Computed values

Task: estimate the r²SCAN with HSE06 band edges result for a tungsten substitutional on tantalum in N3TaZn2 [Cmc21] (in equilibrium with the phases into which the crystal would decompose).
Answer: formation energy in the +1 charge state with the Fermi level at the valence band maximum -1.48 eV

Task: estimate the r²SCAN with HSE06 band edges result for a tungsten substitutional on tantalum in monoclinic lanthanum tantalate (in the growth that favours it most).
Answer: formation energy in the +1 charge state with the Fermi level at the valence band maximum -3.35 eV, formation energy in the 0 charge state with the Fermi level at the valence band maximum 0.62 eV, formation energy in the -1 charge state with the Fermi level at the valence band maximum 4.76 eV and formation energy in the -2 charge state with the Fermi level at the valence band maximum 9.52 eV

Q: What does r²SCAN with HSE06 band edges give for palladium on the calcium site in Ca2O4Pd [Pbam] (in equilibrium with the phases into which the crystal would decompose)?
A: The formation energy in the 0 charge state with the Fermi level at the valence band maximum is 0.80 eV.

Q: What does r²SCAN with HSE06 band edges give for Sb on Ba's site in BaSb2B2O7 [R32] (in the growth that favours it most) (remark: further charges may be stable)?
A: The formation energy in the +1 charge state with the Fermi level at the valence band maximum is 0.40 eV.

Task: estimate the r²SCAN with HSE06 band edges result for a chlorine substitutional on oxygen in ordered Cd0.2Zn0.8O [I-4m2] (site 4f at 0 0.5 0.06, in the growth that favours it most) (remark: further charges may be stable).
Answer: formation energy in the +1 charge state with the Fermi level at the valence band maximum -1.20 eV and formation energy in the 0 charge state with the Fermi level at the valence band maximum 0.67 eV

Task: estimate the r²SCAN with HSE06 band edges result for Cs on Na's site in CsNaTiO3 [Cmcm] (in the growth that favours it most).
Answer: formation energy in the +1 charge state with the Fermi level at the valence band maximum 0.66 eV

Q: What does r²SCAN with HSE06 band edges give for interstitial Ba in Ba4Sn3O10 [I4/mmm] (in the growth that favours it most) (remark: further charges may be stable)?
A: The formation energy in the +2 charge state with the Fermi level at the valence band maximum is -0.52 eV, the formation energy in the +1 charge state with the Fermi level at the valence band maximum is 2.54 eV and the formation energy in the 0 charge state with the Fermi level at the valence band maximum is 5.66 eV.

Task: estimate the r²SCAN with HSE06 band edges result for an antimony substitutional on tungsten in monoclinic tungsten trioxide [P21/c] (site 4e at 0.03 0.03 0.28, in the growth that favours it most).
Answer: formation energy in the 0 charge state with the Fermi level at the valence band maximum 2.17 eV and formation energy in the -1 charge state with the Fermi level at the valence band maximum 3.08 eV

Q: What does r²SCAN with HSE06 band edges give for a hafnium substitutional on scandium in cubic scandium nitride (in the growth that favours it most) (remark: further charges may be stable; Its formation energy is below zero at every Fermi level, so either the crystal takes up this defect in bulk, or a competing phase that would limit it isn't listed)?
A: The formation energy in the +1 charge state with the Fermi level at the valence band maximum is -1.31 eV and the formation energy in the 0 charge state with the Fermi level at the valence band maximum is -0.39 eV.

Task: estimate the r²SCAN with HSE06 band edges result for a niobium substitutional on zirconium in zirconium oxysulfide [P213] (in the growth that favours it most).
Answer: formation energy in the +1 charge state with the Fermi level at the valence band maximum -1.03 eV, formation energy in the 0 charge state with the Fermi level at the valence band maximum 1.29 eV and formation energy in the -1 charge state with the Fermi level at the valence band maximum 3.96 eV

Task: estimate the r²SCAN with HSE06 band edges result for scandium on the tungsten site in O12Sc6W [R-3] (in the growth that favours it most).
Answer: formation energy in the +1 charge state with the Fermi level at the valence band maximum 4.09 eV, formation energy in the 0 charge state with the Fermi level at the valence band maximum 5.19 eV and formation energy in the -3 charge state with the Fermi level at the valence band maximum 8.83 eV

Task: estimate the r²SCAN with HSE06 band edges result for a manganese substitutional on germanium in ordered Ge0.5Si0.5S2 [I-4] (in the growth that favours it most).
Answer: formation energy in the +2 charge state with the Fermi level at the valence band maximum 0.97 eV, formation energy in the +1 charge state with the Fermi level at the valence band maximum 0.79 eV and formation energy in the 0 charge state with the Fermi level at the valence band maximum 1.56 eV

Task: estimate the r²SCAN with HSE06 band edges result for Mn on Be's site in wurtzite BeSe [P63mc] (in the growth that favours it most) (remark: further charges may be stable).
Answer: formation energy in the +2 charge state with the Fermi level at the valence band maximum 1.58 eV, formation energy in the +1 charge state with the Fermi level at the valence band maximum 0.81 eV and formation energy in the 0 charge state with the Fermi level at the valence band maximum 0.64 eV

Task: estimate the r²SCAN with HSE06 band edges result for Fe on Mg's site in MgTe2O5 [Pbcn] (in the growth that favours it most) (remark: further charges may be stable).
Answer: formation energy in the +1 charge state with the Fermi level at the valence band maximum -1.03 eV and formation energy in the 0 charge state with the Fermi level at the valence band maximum 0.64 eV

Q: What does r²SCAN with HSE06 band edges give for Ta on Bi's site in BiTa7O19 [P-6c2] (in the growth that favours it most)?
A: The formation energy in the +1 charge state with the Fermi level at the valence band maximum is -0.15 eV.

Task: estimate the r²SCAN with HSE06 band edges result for a potassium interstitial in monoclinic gallium oxide (in the growth that favours it most).
Answer: formation energy in the +1 charge state with the Fermi level at the valence band maximum 2.44 eV and formation energy in the 0 charge state with the Fermi level at the valence band maximum 6.59 eV

Task: estimate the r²SCAN with HSE06 band edges result for a cobalt substitutional on aluminum in Al2Ge2O7 [C2/c] (in the growth that favours it most) (remark: further charges may be stable).
Answer: formation energy in the +1 charge state with the Fermi level at the valence band maximum -0.55 eV and formation energy in the 0 charge state with the Fermi level at the valence band maximum 0.72 eV

Task: estimate the r²SCAN with HSE06 band edges result for a tungsten substitutional on niobium in barium zinc niobate [P-3m1] (in the growth that favours it most) (remark: further charges may be stable).
Answer: formation energy in the +1 charge state with the Fermi level at the valence band maximum -3.29 eV and formation energy in the 0 charge state with the Fermi level at the valence band maximum 0.38 eV

Q: What does r²SCAN with HSE06 band edges give for an antimony substitutional on tin in cassiterite (tin dioxide) (in the growth that favours it most) (remark: further charges may be stable)?
A: The formation energy in the 0 charge state with the Fermi level at the valence band maximum is 0.03 eV.

Task: estimate the r²SCAN with HSE06 band edges result for a gadolinium substitutional on actinium in AcO6TmW [P312] (in the growth that favours it most).
Answer: formation energy in the +1 charge state with the Fermi level at the valence band maximum -0.14 eV and formation energy in the 0 charge state with the Fermi level at the valence band maximum 0.86 eV

Task: estimate the r²SCAN with HSE06 band edges result for a silicon substitutional on nitrogen in Ba2N3V [Cmce] (site 8f at 0 0.1 0.37, in the growth that favours it most).
Answer: formation energy in the 0 charge state with the Fermi level at the valence band maximum 2.63 eV

Q: What does r²SCAN with HSE06 band edges give for magnesium on the zinc site in MgN2Zn2 [P-3m1] (in equilibrium with the phases into which the crystal would decompose)?
A: The formation energy in the 0 charge state with the Fermi level at the valence band maximum is 0.28 eV.

Task: estimate the r²SCAN+rVV10 with HSE06 band edges result for a vacancy on the nitrogen sublattice in Ba2GaGeN [P21/m] (in the growth that favours it most) (remark: further charges may be stable).
Answer: formation energy in the +2 charge state with the Fermi level at the valence band maximum 0.41 eV, formation energy in the +1 charge state with the Fermi level at the valence band maximum -0.03 eV and formation energy in the 0 charge state with the Fermi level at the valence band maximum 0.34 eV

Task: estimate the r²SCAN with HSE06 band edges result for a vacancy on the oxygen sublattice in calcium pyroniobate [Fd-3m] (site 8a at 0.12 0.12 0.12, in the growth that favours it most) (remark: further charges may be stable; The perfect crystal gains by a distortion that a defect or a carrier set off in another calculation, so it is probably unstable at 0 K, and these numbers are for the undistorted form).
Answer: formation energy in the +1 charge state with the Fermi level at the valence band maximum -0.71 eV and formation energy in the 0 charge state with the Fermi level at the valence band maximum 1.64 eV